Calculated properties

the reaction Si3H8* + Cl* → SiH3SiH2SiH2* + HCl* on Ni-terminated δ-Ni2Si(100) (axes b < a < c) precovered with 5.7 Cl per nm² (1.05 nm² cell) was studied in rev-vdW-DF2 (remark: the barrier may be too high, as the path starts above the reactants' lowest state; the layer rearranges into a higher form than its reference, and a lower one may exist; close to its periodic image, so may depend on the cell's size), where its Si–H distance in the transition state, breaking bond equals 2.20 Å, its TS H···Cl distance (bond formation) equals 1.48 Å, its magnitude of the imaginary vibrational wavenumber at the saddle point, slab kept rigid equals 243 cm-1, its net charge on the adsorbate at the saddle point (Bader partitioning) equals 0.13 e and its change in forward activation energy on including zero-point energy equals -0.09 eV. the reaction SiH2Cl2* → SiHCl2* + H* on Co/Si-terminated CoSi(100) precovered with 1.9 (Cp) per nm² (1.56 nm² cell) was studied in rev-vdW-DF2, where its Si–H distance in the transition state, breaking bond equals 2.58 Å, its magnitude of the imaginary vibrational wavenumber at the saddle point, slab kept rigid equals 458 cm-1, its net charge on the adsorbate at the saddle point (Bader partitioning) equals -0.46 e and its change in forward activation energy on including zero-point energy equals -0.07 eV. Within rev-vdW-DF2, the reaction SiHCl3* → SiCl3* + H* on Si-terminated C54-TiSi2(111) precovered with 3.9 (Cp) per nm² (1.82 nm² cell) (remark: the layer has a lower arrangement that the search missed; DFT didn't follow the whole path; the saddle is mainly another motion than the bond's breaking) is found to have a Si–H distance in the transition state, breaking bond of 1.65 Å, a magnitude of the imaginary vibrational wavenumber at the saddle point, slab kept rigid of 428 cm-1, a net charge on the adsorbate at the saddle point (Bader partitioning) of -0.45 e and a change in forward activation energy on including zero-point energy of -0.08 eV. SiH3CH3* → SiH2CH3* + H* on Br-precovered, Si-terminated Mo3Si(110) (7.4 Br/nm²) (1.35 nm² cell) was studied in rev-vdW-DF2 (remark: the layer rearranges into a higher form than its reference, and a lower one may exist), where its Si–H distance in the transition state, breaking bond equals 2.35 Å, its magnitude of the imaginary vibrational wavenumber at the saddle point, slab kept rigid equals 526 cm-1, its net charge on the adsorbate at the saddle point (Bader partitioning) equals -0.27 e and its change in forward activation energy on including zero-point energy equals -0.05 eV. SiH2I2* → SiHI2* + H* on Cl-precovered, Si-terminated NbSi2(10-12) (9.1 Cl/nm²) (1.53 nm² cell) was studied in rev-vdW-DF2 (remark: the layer has a lower arrangement that the search missed; the surface itself rearranges; counts from the reactant's rearranged layer; the top may be too high, as its layer is in a higher form than the reactant's; the search may have missed a lower arrangement of the layer; may include a further rebuilding of the surface), where its Si–H distance in the transition state, breaking bond equals 2.58 Å, its magnitude of the imaginary vibrational wavenumber at the saddle point, slab kept rigid equals 293 cm-1, its net charge on the adsorbate at the saddle point (Bader partitioning) equals -0.54 e and its change in forward activation energy on including zero-point energy equals -0.10 eV.